When AlN (P63mc) is measured, the band gap is 6.2 eV (wurtzite, 300 K, direct). Calculations on wurtzite AlN [P63mc] with GGA-PBEsol yield a calculated smallest direct gap of 4.076 eV. Calculations on a La₂Bi(100) slab [I4/mmm, No. 139] (thickness t = 9.3 Å) with GGA-PBEsol yield a mean distance to the nearest neighbour of 3.268 Å, a distance between the film's outermost nuclei of 7.545 Å and a shortest distance between two atoms of 3.151 Å. Calculations on a TiCrC₂(112̄0) slab [R3̄m, No. 166] (thickness t = 5.9 Å) with GGA-PBEsol yield a surface energy of 3.11 J/m2. Calculations on an ε-Au₃In(001) slab (thickness t = 10.3 Å) with GGA-PBEsol yield a density of states within about 0.2 eV of the Fermi level of 0.342 states/eV per atom.